Calculated properties

Task: estimate the r2SCAN+U result for Li4Fe3O7 in C2/m.
Answer: magnetic moment 0.3 μB per atom

Task: estimate the r2SCAN+rVV10 result for TiTa8Te in P4/nmm, #129.
Answer: volume per atom 19 Å3/atom

Q: What does DD-r2SCANH give for NaSiBO4 in Pca21, #29?
A: The theoretical band gap is 10.1 eV.

Task: estimate the DFT-PBE result for ScV2B6 in P6/mmm.
Answer: ρ 4.61 g cm⁻³, cohesive energy 6.63 eV/atom and N(EF) 0.27 per eV per atom